DFT results

- ThOs4B4 (space group P42/n): r2SCAN meta-GGA κ-weighted median phonon MFP (r2SCAN, BTE, 300 K) 53.1 nm, Γ_4ph/Γ_total of heat-carrying phonons at 300 K (r2SCAN, BTE) 3.6 %, lattice thermal conductivity enhancement on isotopic purification at 300 K (r2SCAN) 2.2 %
- ordered Mg0.4Hg0.2Zn0.4S (space group No. 119): r2SCAN meta-GGA κ-weighted median phonon MFP (r2SCAN, BTE, 300 K) 12.2 nm, average LTC at 300 K excluding isotope scattering, from r2SCAN Boltzmann transport calculations 3.19 W m⁻¹ K⁻¹, Γ_4ph/Γ_total of heat-carrying phonons at 300 K (r2SCAN, BTE) 22.0 %